First-principles data

We ran LAK ΔSCF on r2SCAN geometries on a hydroxyl's O at interstitial H (charge -1; with two electrons trapped on metals) in amorphous indium gallium oxide with an atomic In:Ga ratio of 3:1 (remark: a learned potential made the glass; without the cell's charged background, about 0.2 eV higher per unit of positive charge; most sites may ionize in a larger cell; some sites aren't minima in HSE06; some sites include a lasting rearrangement of the glass; most sites are probably less stable than at charge +1) and found that its ΔBE(O 1s) vs. the defect-free film's O mean, avg. of the 4 sites bonded to 1 In + 1 Ga is 0.81 eV. We ran HSE06 ΔSCF on an O atom (bonded to 2 Si at 1.62 to 1.65 Å with an angle of 109°; 5.3 Å from the defect's centre; 2.0 Å into the amorphous SiO2 from the interface) at an O vacancy (charge 0; 6.2 Å into the amorphous SiO2 from the interface) in a stack of monoclinic HfO2(001) on amorphous SiO2 (remark: atoms' shifts narrowly missed their lab check; one small model of the interface) and found that its ΔBE (O 1s, same atom, with defect minus without) is -0.02 eV. When an O atom (in Cl3MoO; bonded to Mo) of the adsorbed product of the step MoOCl4 → MoOCl3* + Cl* on bare Pt(111) (coverage 0.94 per nm²) is calculated with r2SCAN ΔSCF on r2SCAN+rVV10 geometries (remark: not checked against measurements; the program warned about the relaxation's electronic state; the product may have lower forms), the BE(O 1s) + Φ(adsorbate-free surface) − BE(O 1s, O bonded to Mo in MoOCl4 gas) is -3.19 eV, the O 1s BE shift, initial-state part (adsorbate-free surface WF added, reference: O bonded to Mo in gas-phase MoOCl4) is -0.83 eV and the electronic relaxation part of the work-function-corrected oxygen 1s XPS shift vs. O attached to Mo in MoOCl4 vapour (Φ of the adsorbate-free surface added) is -2.36 eV. We ran r2SCAN ΔSCF on an O atom (neighbours Ga at 1.88 Å (which has 4 O), Ga at 1.90 Å (4 O), Ga at 1.94 Å (4 O); 2.56 Å from the defect) at an O vacancy (charge 0; the missing O was bonded to 3 Ga; nearest metals Ga at 1.4 Å, Ga at 1.8 Å, Ga at 2.2 Å, Ga at 2.8 Å and Ga at 3.0 Å) in Ga2O3 in the amorphous phase (remark: not checked against measurements; a learned potential made the glass) and found that its ΔE_B(O 1s) with respect to the pristine-film O average is 0.73 eV. We ran r2SCAN ΔSCF on HSE06 geometries on an O atom (bonded to 3 Ga at 1.86 to 2.05 Å; 2.1 Å from the defect's centre; 1.6 Å into the β-Ga2O3 from the interface) at an O vacancy (charge +2; 3.1 Å into the β-Ga2O3 from the interface) in a stack of non-crystalline Al2O3 on the (-201) plane of beta-phase Ga2O3 (remark: atoms' shifts narrowly missed their lab check; one small model of the interface; the glass has partly ordered) and found that its ΔBE (O 1s, same atom, with defect minus without) is 0.89 eV. When an O atom (of a hydroxyl; neighbours Zn at 2.04 Å (which has 4 O), Ga at 2.07 Å (5 O), Zn at 2.31 Å (4 O); H at 0.988 Å; 0.99 Å from the defect) at interstitial H (charge -1; as a hydroxyl; nearest metals Zn at 2.4 Å, Ga at 2.6 Å, Zn at 2.6 Å, Ga at 2.7 Å and Zn at 2.8 Å) in amorphous In-Ga-Zn oxide (In:Ga:Zn = 1:1:4) is calculated with HSE06 ΔSCF on r2SCAN geometries (remark: a learned potential made the glass; the structure isn't a minimum in HSE06; it may ionize in a larger cell; metals trap two of the electrons, and in HSE06 such forms are almost never as stable as charge +1; includes a lasting rearrangement of the glass; without the cell's charged background, about 0.2 eV higher per unit of positive charge), the ΔE_B(O 1s) with respect to the pristine-film O average is 0.39 eV. When an O atom (of a hydroxyl; neighbours Ga at 2.00 Å (which has 5 O), In at 2.13 Å (5 O), In at 2.47 Å (5 O); H at 1.000 Å; 1.0 Å from the defect) at interstitial H (charge +1; as a hydroxyl; nearest metals Zn at 2.5 Å, Ga at 2.5 Å, Zn at 2.5 Å, In at 2.7 Å and In at 2.7 Å) in amorphous In-Ga-Zn oxide (In:Ga:Zn = 2:1:2) is calculated with HSE06 ΔSCF on r2SCAN geometries (remark: a learned potential made the glass; includes a lasting rearrangement of the glass; without the cell's charged background, about 0.2 eV higher per unit of positive charge), the ΔE_B(O 1s) with respect to the pristine-film O average is 0.98 eV. We ran PBEsol ΔSCF on HSE06 geometries on an O atom (bonded to 2 Si at 1.62 Å with an angle of 148°; 2.4 Å from the defect's centre; 5.5 Å into the amorphous SiO2 from the other interface) at an O vacancy (charge 0; 4.5 Å into the amorphous SiO2 from the interface) in a stack of SiO2 on (001)-oriented Si0.75Ge0.25 strained to match the silicon lattice (remark: atoms' shifts narrowly missed their lab check; one small model of the interface; the alloy is an ordered stand-in) and found that its O 1s BE shift (reference: mean peak position inside the amorphous SiO2, defect absent) is -0.20 eV, its initial-state component of the O 1s binding-energy shift, referenced to the average peak position inside the pristine a-SiO2 is -0.01 eV and its final-state contribution to the O 1s core-level shift relative to the mean line inside defect-free amorphous SiO2 is -0.19 eV. When an O atom (neighbours Zn at 1.95 Å (which has 4 O), In at 2.09 Å (5 O), In at 2.16 Å (6 O), In at 2.32 Å (6 O)) in amorphous indium zinc oxide with an atomic In:Zn ratio of 1:3 (quenched sample no. 7, free of defects) is calculated with r2SCAN ΔSCF (remark: not checked against measurements; a learned potential made the glass), the ΔE_B(O 1s) with respect to the pristine-film O average is 0.20 eV. When an O atom (of a hydroxyl; neighbours In at 2.22 Å (which has 6 O), In at 2.25 Å (6 O), In at 2.37 Å (6 O); H at 0.983 Å; 0.98 Å from the defect) at interstitial H (charge +1; as a hydroxyl; nearest metals In at 2.7 Å, In at 2.8 Å, Zn at 2.8 Å, In at 2.9 Å and In at 3.1 Å) in amorphous In-Zn oxide (In:Zn = 2:1) is calculated with LAK ΔSCF on r2SCAN geometries (remark: a learned potential made the glass; without the cell's charged background, about 0.2 eV higher per unit of positive charge), the ΔE_B(O 1s) with respect to the pristine-film O average is 1.58 eV. When an O atom (bonded to 1 Si at 1.62 Å and 2 In at 2.04 to 2.36 Å; 3.1 Å from the defect's centre; 0.5 Å into the amorphous InGaZnO4 from the interface) at an O vacancy with added 2 H (charge +2; 1.1 Å into the amorphous SiO2 from the interface) in a stack of SiO2 on InGaZnO4 (both amorphous, model 2) is calculated with HSE06 ΔSCF (remark: atoms' shifts narrowly missed their lab check; one small model of the interface), the O 1s BE shift (reference: mean peak position inside the amorphous InGaZnO4, defect absent) is 1.92 eV. We ran HSE06 ΔSCF on an O atom (bonded to 2 Si at 1.61 to 1.68 Å with an angle of 119°; 3.2 Å from the defect's centre; 0.6 Å into the Si from the interface) at a Si dangling bond (backed by three Si, a model of the Pb1 centre) with P in place of the Si (charge 0; 0.9 Å into the Si from the interface) in a stack of Si4O5N2 on Si(001) (remark: atoms' shifts narrowly missed their lab check; one small model of the interface; includes this model's interface dipole) and found that its O 1s BE shift (reference: mean peak position inside the amorphous Si4O5N2, defect absent) is -1.32 eV. When an O atom (bonded to 1 Al at 1.75 Å and 1 Zr at 1.94 Å with an angle of 177°; 1.5 Å from the defect's centre; 0.4 Å into the amorphous Al2O3 from the interface) at an O vacancy (charge +2; 0.5 Å into the amorphous Al2O3 from the interface) in a stack of amorphous Al2O3 with an amorphous ZrO2 overlayer is calculated with r2SCAN ΔSCF on HSE06 geometries (remark: atoms' shifts narrowly missed their lab check; one small model of the interface; includes a wider rearrangement of the stack; not converged with the cell's size), the ΔBE (O 1s, same atom, with defect minus without) is -0.01 eV. When an O atom (neighbours Ga at 1.91 Å (which has 5 O), In at 2.07 Å (5 O), In at 2.15 Å (7 O)) in amorphous indium gallium oxide with an atomic In:Ga ratio of 1:2 (quenched sample no. 3, free of defects) is calculated with LAK ΔSCF on r2SCAN geometries (remark: not checked against measurements; a learned potential made the glass), the ΔE_B(O 1s) with respect to the pristine-film O average is -0.88 eV. When an O atom (in C6H15O3Ti; bonded to C and Ti) of the adsorbed product of the step O-Ti(OiPr)3* + H2O → O-Ti(OH)(OiPr)2* + iPrOH (earlier: Ti(OiPr)4 binds at O-H and loses OiPr as iPrOH) on amorphous InGaZnO4 with 6.9 OH per nm² (coverage 0.86 per nm²) is calculated with PBEsol ΔSCF on r2SCAN+rVV10 geometries (remark: not checked against measurements; one small patch, and a learned potential made the glass; the surface is metastable, as it has a lower form; the product may have lower forms), the O 1s core-level shift (CLS) vs. O bonded to C and Ti in gas-phase Ti(OiPr)4 is -0.45 eV. We ran HSE06 ΔSCF on r2SCAN+rVV10 geometries on an O atom (bonded to C and Si, and to Zr of the surface) of intact adsorbed SiMe3(OMe) on bare (-111) surface of monoclinic ZrO2 (adsorbed at an areal density of 0.75/nm²) (remark: not checked against measurements; at best metastable, as a reacted form is lower) and found that its core-level O 1s binding-energy shift (relative to O bonded to C and Si in gaseous SiMe3(OMe)) is 0.55 eV. When an O atom (of a hydroxyl; neighbours Zn at 1.99 Å (which has 4 O), Zn at 2.02 Å (4 O), Zn at 2.02 Å (3 O); H at 1.001 Å; 1.0 Å from the defect) at interstitial H (charge -1; as a hydroxyl; nearest metals Zn at 2.1 Å, Zn at 2.3 Å, Zn at 2.4 Å, In at 2.5 Å and In at 2.7 Å) in non-crystalline In–Ga–Zn oxide with [In]:[Ga]:[Zn] = 2:1:3 is calculated with r2SCAN ΔSCF (remark: a learned potential made the glass; the structure isn't a minimum in HSE06; metals trap two of the electrons, and in HSE06 such forms are almost never as stable as charge +1; includes a lasting rearrangement of the glass; without the cell's charged background, about 0.2 eV higher per unit of positive charge), the ΔE_B(O 1s) with respect to the pristine-film O average is 1.06 eV. When an O atom (bonded to 2 Si at 1.61 to 1.62 Å with an angle of 124°; 3.4 Å from the defect's centre; 5.8 Å into the amorphous SiO2 from the interface) at an O vacancy (charge 0; 2.5 Å into the amorphous SiO2 from the interface) in a stack of SiO2/Si(111) is calculated with r2SCAN ΔSCF on HSE06 geometries (remark: atoms' shifts narrowly missed their lab check; one small model of the interface), the ΔBE (O 1s, same atom, with defect minus without) is 0.05 eV. When an O atom (bonded to C and Hf, and to Ru of the surface; one of 3 alike) of intact adsorbed Hf(OEt)4 on adsorbate-free Ru(0001) (adsorbed at an areal density of 0.63/nm²) is calculated with PBEsol ΔSCF on r2SCAN+rVV10 geometries (remark: not checked against measurements), the core-level O 1s binding-energy shift (relative to O bonded to C and Hf in gaseous Hf(OEt)4, a mean over 4 such atoms, after adding the adsorbate-free surface's work function) is -0.44 eV. We ran r2SCAN ΔSCF on an O atom (neighbours Ga at 1.86 Å (which has 4 O), Ga at 1.91 Å (4 O), In at 2.11 Å (5 O); 3.36 Å from the defect) at an O vacancy holding one H (charge +1; as H on metal; the missing O was bonded to 1 In and 2 Ga; nearest metals Ga at 1.8 Å, In at 1.9 Å, Ga at 2.8 Å, Ga at 3.3 Å and Ga at 3.4 Å) in non-crystalline In–Ga–Zn oxide with [In]:[Ga]:[Zn] = 2:3:1 (remark: not checked against measurements; a learned potential made the glass; without the cell's charged background, about 0.2 eV higher per unit of positive charge) and found that its ΔE_B(O 1s) with respect to the pristine-film O average is 0.24 eV. We ran PBEsol ΔSCF on r2SCAN geometries on the (Mg_Al–Si_Al) defect complex in α-Al2O3 [R-3c] (charge 0, atom: O with 1 Si at 1.84 Å, 2 Al at 1.84 to 1.89 Å and 1 Mg at 2.11 Å, 1.8 Å from the defect) (remark: such values missed their lab check) and found that its O 1s binding energy shift with respect to the pristine bulk is 0.12 eV. When an O atom (neighbours In at 2.09 Å (which has 5 O), In at 2.12 Å (5 O), Ga at 2.16 Å (5 O), In at 2.21 Å (5 O); 2.86 Å from the defect) at interstitial H (charge -1; as H on metal; nearest metals In at 2.0 Å, In at 2.0 Å, Ga at 3.0 Å, Ga at 3.2 Å and In at 3.5 Å) in amorphous indium gallium oxide with an atomic In:Ga ratio of 2:1 is calculated with HSE06 ΔSCF on r2SCAN geometries (remark: not checked against measurements; a learned potential made the glass; usually not the lowest form at this charge; includes a lasting rearrangement of the glass; without the cell's charged background, about 0.2 eV higher per unit of positive charge), the ΔE_B(O 1s) with respect to the pristine-film O average is 0.27 eV. When an O atom (bonded to C, and to Ge of the surface) of intact adsorbed EtCOOH on Ge(100)-p(2×2) (clean, buckled dimers) (adsorbed at an areal density of 0.78/nm²) is calculated with HSE06 ΔSCF on r2SCAN+rVV10 geometries (remark: not checked against measurements; less sure, as electrons probably drifted into a level that the hole pulls down), the O 1s CLS relative to O bonded to C in gas-phase propanoic acid is -0.20 eV. We ran LAK ΔSCF on r2SCAN geometries on an O atom (neighbours Ga at 1.83 Å (which has 4 O), Ga at 1.87 Å (4 O), Zn at 2.03 Å (4 O)) in amorphous Ga-Zn oxide (Ga:Zn = 1:2) (defect-free, quenched sample 6) (remark: not checked against measurements; a learned potential made the glass) and found that its ΔE_B(O 1s) with respect to the pristine-film O average is 0.60 eV.